Q: What does r2SCAN+rVV10 give for LiCa2BiSe4 in P2/m?
A: The effective electron mass in the b direction is 0.16 mₑ, the me* at 6° from the (100) plane normal is 0.42 mₑ and the electron m* at 6° relative to the c axis is 0.87 mₑ.

Q: What does r2SCAN meta-GGA give for Sc6C2OS3 in No. 12?
A: The distance between the nearest scandium and carbon atoms is 2.31 Å, the distance between the nearest scandium and oxygen atoms is 2.36 Å and the distance between the nearest scandium and sulfur atoms is 2.57 Å.

Task: estimate the r2SCAN meta-GGA result for Zn3Mg3La in No. 176.
Answer: Re εr at 633 nm wavelength -18 and absorptive part ε2 of the complex permittivity for 633 nm light 25

Task: estimate the r2SCAN shifted to the HSE06 gap result for Li2MoO6Te in No. 14.
Answer: n∞ 2.08, high-frequency dielectric constant ε∞ 4.33, refractive index at a wavelength of 589 nm 2.15, static electronic birefringence 0.187, birefringence (λ = 589 nm) 0.216 and νd 23

Task: estimate the r2SCAN meta-GGA result for Zn4Au2Pd3 in No. 12.
Answer: mean Pd Bader volume 16.5 Å3, mean Au Bader volume 19.1 Å3 and mean Zn Bader volume 11.3 Å3

Q: What does r2SCAN+rVV10 give for CdRb2Cl2F2 in No. 139?
A: The average Bader charge of Rb is 0.87 e, the average Bader charge of Cd is 1.37 e, the average Bader charge of Cl is -0.74 e and the average Bader charge of F is -0.81 e.

Task: estimate the r2SCAN meta-GGA result for CrMgON in No. 123.
Answer: Vzz at the Mg nucleus 1.22 ×10²¹ V/m², Mg quadrupolar asymmetry parameter ηQ 0.00, magnitude of the Mg quadrupole coupling constant 5.85 MHz, position of the highest-frequency peak in the magnesium NQR spectrum 1.76 MHz, Vzz at the Cr nucleus -14.5 ×10²¹ V/m² and Cr quadrupolar asymmetry parameter ηQ 0.00

Q: What does r2SCAN meta-GGA give for InAg2Ca4 in No. 194?
A: The enthalpy of formation is -0.32 eV atom⁻¹.

Q: What does r2SCAN meta-GGA give for Ra2Cd(PO4)(P2O7) in Imm2?
A: The total spin moment (SOC included) is 1.00 μB per formula unit.

Task: estimate the r2SCAN meta-GGA result for Au3CuCa2 in No. 69.
Answer: interband ε2 at 3 eV 9.2 and interband ε2 at 5 eV 4.7

Task: estimate the HSE06 hybrid DFT result for Na2Sc2ZrS6 in C2/m.
Answer: theoretical smallest valence-to-conduction band separation at the same k-point 2.97 eV and theoretical band gap including spin-orbit coupling 2.37 eV

Task: estimate the HSE06 hybrid DFT result for CsK2Cu2Cl7 in I4/mmm.
Answer: theoretical smallest valence-to-conduction band separation at the same k-point 1.50 eV